crystal & space group & theory & result \\
\hline
monoclinic Ga5AlP4As2 & Pm & PET-OMAD-S (machine-learned potential) & shear modulus (Hill average) 41.39 GPa; Young's modulus (Hill average) 104.5 GPa; Poisson's ratio (Hill average) 0.263; Vickers hardness (empirical estimate) 6.250 GPa \\
orthorhombic RuCoNiCu2Al5 & Amm2 & SevenNet-l3i5 (machine-learned potential) & shear modulus (Hill average) 39.37 GPa; Young's modulus (Hill average) 109.3 GPa; highest zone-centre vibration of the computed cell 357.2 cm⁻¹; energy of mixing from RuNi2Cu2Al5 and RuCo2Cu2Al5 in the Amm2 structure -4.082 meV/atom; Poisson's ratio (Hill average) 0.388; longitudinal speed of sound in a polycrystal 5.863 km/s \\
cubic CsRbV2N4 & F-43m & PBEsol & shear modulus (Hill average) 40.66 GPa; Young's modulus (Hill average) 108.8 GPa; elastic constant C11 147.3 GPa; elastic constant C12 94.21 GPa; elastic constant C44 54.14 GPa; Poisson's ratio (Hill average) 0.338 \\
tetragonal Zr5NbPt2 & P-4m2 & PET-OMAD-S (machine-learned potential) & shear modulus (Hill average) 57.21 GPa; Young's modulus (Hill average) 151.1 GPa; highest zone-centre vibration of the computed cell 246.3 cm⁻¹; energy of mixing from Nb3Pt and Zr3Pt in the Pm-3n structure 4.679 meV/atom; Poisson's ratio (Hill average) 0.321; longitudinal speed of sound in a polycrystal 4.590 km/s \\